DFT results

monoclinic HfO2 [P21/c], C on O's site next to W on Hf's site, charge +1, spin 1/2, on the O site with 4 Hf at a mean 2.20 Å, about C1 symmetry, nucleus: W with 6 O at 1.89 to 2.25 Å and 1 C at 1.91 Å, part of the defect, 1.91 Å from the atom with the most spin by DD-PBE0 on HSE06 geometries (remark: transition-metal guests' couplings missed their lab check; this charge is never the stable one; the isotropic part lacks core polarization) → axial part b of the tungsten-183 hyperfine interaction (A∥ = a_iso + 2b) 3.36 MHz
HfZrO4 [Pc], La on Zr's site next to W on Hf's site, polar orthorhombic phase, Hf and Zr in alternate (001) planes, charge 0, spin 1/2, about C1 symmetry, nucleus: W with 7 O at 1.85 to 2.28 Å, part of the defect and with the most spin by DD-PBE0 on HSE06 geometries (remark: transition-metal guests' couplings missed their lab check; the orbital term is left out, and may be large; the isotropic part lacks core polarization) → axial part b of the tungsten-183 hyperfine interaction (A∥ = a_iso + 2b) -35.5 MHz
wurtzite AlN [P63mc], W on Al's site, charge 0, spin 3/2, about Cs symmetry, nucleus: W with 4 N at 2.00 to 2.18 Å, part of the defect and with the most spin by DD-PBE0 on HSE06 geometries (remark: transition-metal guests' couplings missed their lab check; the ground state is unsure; the orbital term is left out, and may be large; the isotropic part lacks core polarization) → axial part b of the tungsten-183 hyperfine interaction (A∥ = a_iso + 2b) 18.2 MHz
GaAs (gallium arsenide), W on the Ga site, charge +1, spin 1, about Td symmetry, nucleus: W with 4 As at 2.46 Å, part of the defect and with the most spin by PBEsol on HSE06 geometries (remark: transition-metal guests' couplings missed their lab check; the orbital term is left out, and may be large; the isotropic part lacks core polarization) → axial part b of the tungsten-183 hyperfine interaction (A∥ = a_iso + 2b) 0.00 MHz